DFT results

Within MACE-MPA-0 (machine-learned potential), the (101̄0) facet of hafnium indium carbide MAX phase (P6₃/mmc, no. 194) (film thickness 5.8 Å) is found to have a surface energy per unit area of 2.04 J m-2.

ordered Sn₀.₂Ge₀.₈Te (Cm, no. 8) was studied in PBEsol, where its calculated band gap equals 0.29 eV.